Calculations on the reaction O-AlEt2* + NH3 → O-AlEt(NH2)* + C2H6 (co-reactant's ligand exchange; following O-H* + AlEt3 → O-AlEt2* + C2H6; the grafted Al is bonded to one O and one OH of the surface) on alpha-cristobalite SiO2 (101) surface, single silanol coverage 4.9 /nm² (periodic surface cell, 1.63 nm²) with r2SCAN+rVV10 yield a lower bound on the TS imaginary frequency of 976 cm^-1.

With r2SCAN+rVV10, we obtain for the etch step (*Ge)2(*GeH)GeH + H2O(g) + NH3(g) → (*Ge)2(*GeH)Ge(OH) + H2(g) + NH3(g) (H2O replacing H, with NH3 as the proton's relay) on (2×1) Ge(100) with one hydrogen atom chemisorbed on each atom of the surface dimers (supercell cross-section 1.28 nm²) a TS imaginary frequency (lower bound) of 725 cm^-1.

With r2SCAN+rVV10, we obtain for the etch step HCl(g) → Cl (on 1 Si) + H (on 1 N) (HCl splitting its H-Cl bond, starting over Si and N) on bare β-Si3N4(10-10) slab (supercell cross-section 1.32 nm²) (remark: so low a frequency is only rough) a TS imaginary frequency (lower bound) of 39 cm^-1.

Calculations on the etch step Cl2(g) → Cl (on the site's neighbour Si) + Cl (on the site's own Si), with the surface's Si-Si (the named bond) parted (the first reaction of Cl2 near the Si-Si dimer bond of (*O)(*Si)(*SiCl)SiCl; O inserted in one of its back bonds) on Si(100)-(2×1), with one Cl on each dimer atom (1.18 nm² cell) with r2SCAN+rVV10 (remark: so low a frequency is only rough) yield a TS imaginary frequency (lower bound) of 102 cm^-1.

Calculations on the reaction MoO2Br2 → MoOBr2* + O* on bare molybdenum(110) (simulation cell cross-section 1.12 nm²) with r2SCAN+rVV10 (remark: a structure isn't fully relaxed; an unconfirmed saddle) yield a lower limit of the transition-state imaginary frequency of 85 cm^-1.